DFT results

W(110)/Sc₂Si₂O₇(111) (thortveitite type) by r2SCAN+rVV10 (remark: this method failed a lab check: a work of adhesion's change between two substrates) → work of separation (WoS) 1.54 J/m², work of adhesion Wad (at most 2γ_metal) 1.54 J/m², wetting angle θ 127 °
Im-3m W(110) on I41/amd TaBO4(110) by r2SCAN+rVV10 (remark: this method failed a lab check: work of separation) → work of interfacial separation 2.36 J/m²
Mg(0001)/Sb(0001) by r2SCAN+rVV10 → work of interfacial separation 0.632 J/m², closest atomic contact across the interface 2.85 Å, contact potential difference Φ(Mg) − Φ(Sb) -0.398 eV
tetragonal Ca₄Pd₃Pt [P4/mmm] by DFT (r2SCAN) → volume per atom 21.3 Å3/atom
Fd-3m Si(110) on R-3 Y6WO12(10-11), fit 3 by r2SCAN+rVV10 → work of interfacial separation 1.77 J/m², closest atomic contact across the interface 1.70 Å, interface dipole Δ 2.07 eV
hexagonal BN(0001)/GeSb₂Te₄(0001) by r2SCAN+rVV10 → work of interfacial separation 0.290 J/m², closest atomic contact across the interface 3.66 Å, interface dipole Δ -0.280 eV
cubic Al₆Hg₄Te₁₃ [I-43m] by r2SCAN+rVV10 → density 5.07 g cm⁻³, E_hull (compound itself excluded from the hull) 194 meV per atom, cohesive energy of the solid 2.76 eV atom⁻¹
Si0.8125Ge0.1875/Ge on Si0.75Ge0.25(001) by HSE06 + SOC → conduction band offset of Ge with respect to Si₀.₈₁₂₅Ge₀.₁₈₇₅ 0.404 eV, valence band offset of Si₀.₈₁₂₅Ge₀.₁₈₇₅ with respect to Ge -0.827 eV, computed bandgap of Si₀.₈₁₂₅Ge₀.₁₈₇₅ 1.01 eV, computed bandgap of Ge 0.583 eV
trigonal Si₃N₄(10-10)/Si₃Ge(112) [diamond structure (110)] by r2SCAN+rVV10 → work of interfacial separation 2.61 J/m², closest atomic contact across the interface 1.72 Å, interface dipole Δ -0.435 eV
RbGeI₃(100) covered by LiI(100) by r2SCAN+rVV10 with HSE06 band edges → valence band offset of LiI with respect to RbGeI₃ -1.47 eV, conduction band offset of LiI with respect to RbGeI₃ 3.14 eV
Im-3m Nb(110) on Pnma GeS(100) by r2SCAN+rVV10 (remark: this method failed a lab check: work of separation) → work of interfacial separation 3.15 J/m²
InAs–AlSb heterointerface on a (001) InAs₀.₃₇₅P₀.₆₂₅ substrate by HSE06 + SOC → conduction band offset of AlSb with respect to InAs 1.18 eV, valence band offset of InAs with respect to AlSb -0.285 eV, computed bandgap of InAs 0.317 eV, computed bandgap of AlSb 1.21 eV [experimental value: the interface of AlSb with InAs: conduction band offset = 1.35 eV (in size); the interface of InAs with AlSb: valence band offset = 0.11 eV (AlSb's edge is the higher, 300 K)]
P42/mnm MgF2(110) on I41/amd LuPO4(100) by r2SCAN+rVV10 with HSE06 band edges → valence band offset of MgF₂ with respect to LuPO₄ -1.97 eV, conduction band offset of MgF₂ with respect to LuPO₄ -0.628 eV
tetragonal ordered Na₂Sr₂Zr₀.₅Ti₀.₅O₅ [P4] by DFT (r2SCAN) → formation energy -2.77 eV atom⁻¹
MgIn₂S₄(100) covered by SrO(100), lattice match 2 by r2SCAN+rVV10 with HSE06 band edges → valence band offset of SrO with respect to MgIn₂S₄ 1.37 eV, conduction band offset of SrO with respect to MgIn₂S₄ 3.41 eV
Pm-3m LaPd3(111) on F-43m BAs(111)A, fit 3 by r2SCAN+rVV10 → closest atomic contact across the interface 2.12 Å, interface dipole Δ -1.39 eV
ZrSSe/Mo₀.₅W₀.₅Se₂ vdW heterojunction by r2SCAN+rVV10 → Eb 15.7 meV Å⁻², interlayer distance d 3.49 Å, interface dipole Δ 0.0988 eV
tetragonal Cd₆F₁₁Sn₂Te₅Tl₅ [P-4m2], non-spin-polarized by r2SCAN+rVV10 → volume per atom 23.7 Å3/atom
P42/mnm ZnF2(100) on Pnnm PtO2(010), fit 3 by r2SCAN+rVV10 → work of interfacial separation 2.61 J/m², closest atomic contact across the interface 1.92 Å, interface dipole Δ -0.554 eV
TbZn(110)/AlGaN₂(100) [wurtzite (11-20)] by r2SCAN+rVV10 (remark: this method failed a lab check: work of separation) → work of interfacial separation 2.27 J/m²
1L-PtSe₂ supported on Re(0001) by r2SCAN+rVV10 with HSE06 band edges (remark: this method failed a lab check: a barrier's change between two contacts, against spectra) → electron barrier height 1.02 eV, hole barrier height 0.718 eV
ErSi on SiGe(001) by DFT (r2SCAN) → interfacial energy 0.945 J/m²
P4/nmm PbClF(001) on Fd-3m ZnGa2O4(100) by r2SCAN+rVV10 → closest atomic contact across the interface 2.38 Å, interface dipole Δ -0.411 eV
Al(100)/SnSe(010) [Cmcm] interface by r2SCAN+rVV10 with HSE06 band edges (remark: this method failed a lab check: a barrier's change between two metals on one substrate) → electron barrier height 0.198 eV, hole barrier height 0.291 eV
Co₂MnSi(110)/NaCl(110) by r2SCAN+rVV10 (remark: this method failed a lab check: work of separation) → work of interfacial separation 0.654 J/m²
MnF₂(110) covered by Ag₂BaSnS₄(001) by r2SCAN+rVV10 with HSE06 band edges → valence band offset of Ag₂BaSnS₄ with respect to MnF₂ 1.89 eV, conduction band offset of Ag₂BaSnS₄ with respect to MnF₂ -1.60 eV
Pm-3m NdCd(110) on Fm-3m NaCl(100), fit 2 by r2SCAN+rVV10 → closest atomic contact across the interface 3.16 Å, interface dipole Δ 1.24 eV
1L-InSe supported on NbSe₂ by r2SCAN+rVV10 → unrelaxed work of separation W_sep 0.249 J/m², monolayer–substrate separation 3.38 Å, work function Φ of the contact 5.80 eV, change in E_vac after adding the 2D layer -0.207 eV
Zn0.25Cd0.75Se/Cd0.125Mg0.875Se on InP(001) by HSE06 + SOC → conduction band offset of Cd₀.₁₂₅Mg₀.₈₇₅Se with respect to Zn₀.₂₅Cd₀.₇₅Se 0.901 eV, valence band offset of Zn₀.₂₅Cd₀.₇₅Se with respect to Cd₀.₁₂₅Mg₀.₈₇₅Se 0.742 eV, computed bandgap of Zn₀.₂₅Cd₀.₇₅Se 1.51 eV, computed bandgap of Cd₀.₁₂₅Mg₀.₈₇₅Se 3.15 eV
Fm-3m Au(100) on P-4m2 InGaP2(001) [zincblende (100)], fit 4 by r2SCAN+rVV10 → closest atomic contact across the interface 2.46 Å, interface dipole Δ 0.481 eV
Pt(001)/ZnF₂(100) (rutile type) by r2SCAN+rVV10 with HSE06 band edges → electron barrier height 2.24 eV
hexagonal BN(0001) covered by NaBr(100), lattice match 2 by r2SCAN+rVV10 with HSE06 band edges → valence band offset of NaBr with respect to BN -0.0831 eV, conduction band offset of NaBr with respect to BN -0.263 eV